Simulation summary

Formula & System & Theory & Remark & Result \\
\hline
α-Al$_2$O$_3$ & Ga$_{\mathrm{Al}}$–N$_{\mathrm{O}}$ complex, charge +3, atom: O with 1 N at 1.49 Å and 3 Al at 1.86 to 2.18 Å, 1.5 Å from the defect & r2SCAN ΔSCF & such values missed their lab check & core-level O 1s binding-energy shift (relative to the perfect crystal) 3.69 eV; initial-state part of the O 1s shift (relative to the perfect crystal) 4.16 eV; final-state (screening) part of the O 1s shift (relative to the perfect crystal) -0.47 eV \\
amorphous In-Ga-O with In:Ga = 2:1 & O atom (bonded to 4 In; 3.05 Å from the defect) at interstitial H (charge -1; as a hydroxyl; nearest metals In at 2.6 Å, In at 2.6 Å, Ga at 2.8 Å, Ga at 2.9 Å and In at 2.9 Å) & r2SCAN & such values missed their lab check; a learned potential made the glass; it may ionize in a larger cell; metals trap two of the electrons, and in HSE06 such forms are almost never as stable as charge +1; includes a lasting rearrangement of the glass & quadrupole coupling C_Q of ¹⁷O 1.87 MHz; field-gradient asymmetry η 0.43 \\